1. clean TiN(100) slab, surface N atom (bonded to 5 Ti, and to Si of the adsorbate; 0.3 Å above the adsorbate-free surface's top heavy atom) beside intact adsorbed Si(OEt)4, adsorbate coverage of 0.86 per nm²: r2SCAN on r2SCAN+rVV10 geometries (remark: the hole is probably overscreened in this small cell) q_Bader(N) with the core hole (hole charge included) -1.60 e
2. amorphous HfO2 with a surface OH density of 6.7 nm⁻², N atom (in a molecule with no bond to the surface; bonded to H and 2 Si; accepting an H bond from O, donating an H bond to O) of intact adsorbed SiMe3(NHSiMe3), adsorbate coverage of 0.84 per nm²: r2SCAN on r2SCAN+rVV10 geometries (remark: one small patch, and a learned potential made the glass) ground-state partial charge on N from Bader analysis -1.97 e, q_Bader(N) with the core hole (hole charge included) -1.57 e, change in adsorbate Bader electron population from the ground state to the core-hole state (overestimates electron transfer) 0.11
3. 2H-AlN, Li–Ti defect pair (Li_Al–Ti_Al), charge state -1: DFT-r2SCAN net Bader charge of one nitrogen atom located 1.3 Å from the centre of the defect -1.97 e, net Bader charge of one nitrogen atom located 2.0 Å from the centre of the defect -2.35 e, mean QTAIM charge q(N) of 2 atoms 2.6 Å from the centre of the defect -2.16 e, mean QTAIM charge q(Al) of 2 atoms 2.7 Å from the centre of the defect 2.40 e, mean QTAIM charge q(N) of 2 atoms 3.1 Å from the centre of the defect -2.35 e, net Bader charge of one nitrogen atom located 3.3 Å from the centre of the defect -2.18 e
4. h-BN, Si–vacancy defect pair (Si_B–v_B), 0 charge state, lattice parameters fixed at experimental values: DFT-r2SCAN net Bader charge of one nitrogen atom located 0.9 Å from the centre of the defect -0.62 e, net Bader charge of one nitrogen atom located 1.9 Å from the centre of the defect -1.45 e, net Bader charge of one nitrogen atom located 2.0 Å from the centre of the defect -2.20 e, net Bader charge of one boron atom located 2.2 Å from the centre of the defect 1.00 e, net Bader charge of one nitrogen atom located 2.2 Å from the centre of the defect -1.43 e, net Bader charge of one boron atom located 2.3 Å from the centre of the defect 2.20 e
5. (101) surface of α-cristobalite SiO2 with a single-silanol density of 4.9 nm⁻², N atom (in C9H17N2O3Zr; bonded to 2 C and Zr; one of 2 alike) of the adsorbed product of the step O-Zr(C5H5)(NMe2)2* + O3 → O-Zr(NMe2)2(C5H5O3)* (earlier: ZrCp(NMe2)3 binds at O-H and loses NMe2 as HNMe2), adsorbate coverage of 0.61 per nm²: r2SCAN on r2SCAN+rVV10 geometries (remark: the product may have lower forms) ground-state partial charge on N from Bader analysis -1.30 e, q_Bader(N) with the core hole (hole charge included) -1.20 e, change in adsorbate Bader electron population from the ground state to the core-hole state (overestimates electron transfer) 0.10, initial-state ΔBE(N 1s) range across like atoms (max − min) 0.15 eV
6. beta-Si3N4, Au incorporated on the Si sublattice (Au_Si), charge state -3: DFT-r2SCAN net Bader charge of one nitrogen atom located 2.0 Å from the centre of the defect -2.04 e, net Bader charge of one nitrogen atom located 2.1 Å from the centre of the defect -2.03 e, net Bader charge of one nitrogen atom located 2.3 Å from the centre of the defect -2.16 e, net Bader charge of one nitrogen atom located 2.5 Å from the centre of the defect -2.18 e, net Bader charge of one silicon atom located 2.5 Å from the centre of the defect 3.04 e, net Bader charge of one silicon atom located 2.7 Å from the centre of the defect 3.08 e
7. bare (0001)-oriented ruthenium surface, N atom (bonded to O and Co, and to 2 Ru of the surface) of intact adsorbed Co(CO)3(NO), adsorbate coverage of 0.99 per nm²: r2SCAN on r2SCAN+rVV10 geometries (remark: partly dissociated, with a bond stretched by over 18%) ground-state partial charge on N from Bader analysis -0.34 e, q_Bader(N) with the core hole (hole charge included) -0.56 e, change in adsorbate Bader electron population from the ground state to the core-hole state (overestimates electron transfer) 1.01
8. hydroxylated hexagonal La2O3(0001) (10.0 OH/nm²), N atom (in C4H12N2Zr; bonded to 2 C and Zr; one of 2 alike) of the adsorbed product of the step O-H* + O-Zr(NMe2)3* → (O)2Zr(NMe2)2* + HNMe2 (earlier: Zr(NMe2)4 binds at O-H and loses NMe2 as HNMe2), adsorbate coverage of 0.83 per nm²: r2SCAN on r2SCAN+rVV10 geometries (remark: one of several forms of this termination; the surface is metastable, as it has a lower form; the product may have lower forms) ground-state partial charge on N from Bader analysis -1.32 e, initial-state ΔBE(N 1s) range across like atoms (max − min) 0.14 eV